We ran rSCAN on CsRbSnI6 [F-43m] (remark: doubtful: it includes the strain energy of another functional's geometry) and found that its enthalpy of formation is -1.2 eV/atom.
We ran PBEsol on ordered In0.8Al0.2As [No. 160] and found that its enthalpy of formation is -0.2 eV/atom.
We ran PBEsol on Sc2BiFeO6 [Cm] and found that its enthalpy of formation is -2.3 eV/atom.
We ran SCAN on GeIn6S [No. 187] (remark: doubtful: it includes the strain energy of another functional's geometry) and found that its enthalpy of formation is 0.0 eV/atom.
When Ge2SbAlS5 [P3m1] is calculated with rev-vdW-DF2, the enthalpy of formation is -0.5 eV/atom.
We ran PET-OMat-S (machine-learned potential) on Cu5MgS6 [No. 8] and found that its enthalpy of formation is -0.3 eV/atom.
We ran LDA on AlBiGaP [No. 25] (remark: doubtful: it includes the strain energy of another functional's geometry) and found that its enthalpy of formation is -0.1 eV/atom.
When AgW [No. 221] is calculated with r2SCAN, the enthalpy of formation is 1.3 eV/atom.
When HfO6Pb2Zr [No. 123] is calculated with MACE-MPA-0+D3(BJ) (machine-learned potential), the enthalpy of formation is -2.7 eV/atom.
When In7P5As2 [C2] (C2 order with 43% unlike pairs) is calculated with r2SCAN, the enthalpy of formation is -0.4 eV/atom.
We ran r2SCAN on HfNW [No. 8] and found that its enthalpy of formation is -0.9 eV/atom.
We ran revPBE on HfO4Sn [No. 115] and found that its enthalpy of formation is -2.3 eV/atom.